DFT results

## Si(100)-2×1 fully covered by H-Si-Si-H dimers, recoil ejection of SiH from the surface, kick 50° from the outward normal at a random open azimuth to the group SiH as a whole, which has 3 Si-Si bonds to the surface and whose Si lies 1.39 Å below the highest atom, 1.18 nm² cell at 0 K, one trajectory after a recoil of 10.14 eV, the departing fragment being the kicked atoms with any ligands that hung on them, less any that have broken away
r2SCAN molecular dynamics results
total on-site magnetic moment of the departing fragment's atoms at 10.08 fs: 0.00 μ_B
total on-site magnetic moment of the departing fragment's atoms at 21.02 fs: 0.00 μ_B
total on-site magnetic moment of the departing fragment's atoms at 36.19 fs: 0.03 μ_B
total on-site magnetic moment of the departing fragment's atoms at 56.91 fs: 0.12 μ_B
total on-site magnetic moment of the departing fragment's atoms at 80.11 fs: 0.17 μ_B
total on-site magnetic moment of the departing fragment's atoms at 105.1 fs: 0.22 μ_B

## InP (F-43m), Se_P at the In core of the 30° Shockley partial dislocation, Burgers vector 1/6⟨112⟩, line along ⟨110⟩, glide plane (111), core structure: glide set, with its core atoms paired along the line, one defect per 16.7 Å of line
HSE06 on r2SCAN geometries results
remark: not checked against measurements
thermodynamically stable defect charge state at the core, EF at 65% of the band gap above the VBM: 1 e
ground-state charge of the defect in bulk material away from the dislocation, Fermi level 65% of the gap above the valence band edge: 1 e

## In-Ga-Zn oxide (amorphous, 2:3:1 metal atomic ratio), O atom (bonded to 2 In and 2 Ga; 2.77 Å from the defect) at an O vacancy (charge +2; the missing O was bonded to 1 In and 2 Ga; nearest metals Ga at 2.4 Å, In at 2.5 Å, Ga at 3.4 Å, In at 3.4 Å and Ga at 3.4 Å)
LAK on r2SCAN geometries results
remark: such values missed their lab check; a learned potential made the glass; includes a lasting rearrangement of the glass; the sign means little, as η is near 1
nuclear quadrupole coupling constant C_Q of ¹⁷O: 2.49 MHz

## zircon-type HfSiO4, complex of a silicon-on-hafnium antisite defect and oxygen-site fluorine, q = 0, S = 1/2, approximately C1 symmetry
r2SCAN on HSE06 geometries results
spin population summed over all F atoms: 0.04 electrons
spin population summed over all Hf atoms: 0.01 electrons
spin population summed over all O atoms: 0.31 electrons
spin population summed over all Si atoms: 0.65 electrons

## iodine loss from adsorbed CH3CH2I (CH3CH2I* → C2H5* + I*) on the Rh(111) slab carrying 1.9 preadsorbed C5H4Me groups per nm², supercell area of 1.57 nm²
harmonic transition-state theory on optB88-vdW//rev-vdW-DF2 results
remark: the same calculation in rev-vdW-DF2 missed its lab check on clean surfaces' barriers; any barrier to entering the layer is left out
log10(reaction probability per collision from the gas) at 300 °C, site blocking by the layer ignored: 0.0

## amorphous In-Ga-O with In:Ga = 2:1, In atom (bonded to 6 O; 3.91 Å from the defect) at interstitial H (charge +1; as a hydroxyl; nearest metals In at 2.5 Å, In at 2.6 Å, Ga at 2.6 Å, In at 3.0 Å and In at 3.3 Å)
r²SCAN results
remark: such values missed their lab check, which had only other elements; a learned potential made the glass
nuclear quadrupole interaction constant C_Q(¹¹⁵In): 388 MHz
EFG tensor asymmetry: 0.71

## cubic Y2O3, yttrium-site nickel, on Y bonded to 6 O at 2.28 Å on average, magnetization 2 μB per cell at charge -1 and 1 μB per cell at charge -2, not the lowest-energy form at charge -2
HSE06 + one-dimensional multiphonon theory results
remark: a real capture probably passes through an excited state; one vibration describes it poorly; other routes probably dominate; such values missed their lab check badly, and real capture can be far faster
direct nonradiative multiphonon electron capture cross section at T = 300 K, initial charge state -1: 1.5e-22 cm²
direct nonradiative multiphonon electron capture cross section at T = 450 K, initial charge state -1: 2e-21 cm²
Cn (300 K, direct multiphonon capture, defect charge q = -1 before capture): 2.4e-15 cm³/s
Eσ for electron capture near 300 K, initial charge state q = -1: 0.19 eV

## out-of-plane pair of neighboring C_Se substitutions in unsupported monolayer 2H-WSe2
r2SCAN+rVV10 with spin–orbit coupling results
remark: such values missed their lab check
trap level Et − Ev (-1/0): 0.49 eV
trap depth Ec − Et (-1/0): 0.92 eV
CTL (0/-1) w.r.t. vacuum: -4.60 eV
trap level Et − Ev (-2/-1): 1.46 eV
trap depth Ec − Et (-2/-1): -0.05 eV
CTL (-1/-2) w.r.t. vacuum: -3.63 eV